DFT results

Calculations on substitutional lanthanum on the hafnium site in ordered Hf₀.₅Zr₀.₅O₂ (space group Pc, #7) (polar orthorhombic phase, Hf and Zr in alternate (001) planes, charge +2, spin 3/2, about C1 symmetry, nucleus: Zr with 7 O at 2.03 to 2.28 Å, 7.65 Å from the atom with the most spin) with DD-PBE0 on HSE06 geometries (remark: a lower, rearranged state exists; the defect's images may have set the spin's place; the isotropic part is numerically unsure by about 3 MHz; the isotropic part lacks core polarization) yield an isotropic ⁹¹Zr hyperfine coupling a of -4.69 MHz. With r²SCAN on HSE06 geometries, we obtain for a zirconium interstitial in monoclinic zirconium(IV) oxide (charge -1, spin 1/2, about C1 symmetry, nucleus: Zr with 7 O at 2.04 to 2.29 Å, 3.37 Å from the atom with the most spin) (remark: hardly checked against measurements for such a metal; much of the isotropic part may be the PAW potential's error; the isotropic part is numerically unsure by about 3 MHz; the orbital term is left out, and may be large; the isotropic part lacks core polarization; in a test radical the isotropic part was over 25% off the all-electron value) an isotropic ⁹¹Zr hyperfine coupling a of -9.98 MHz.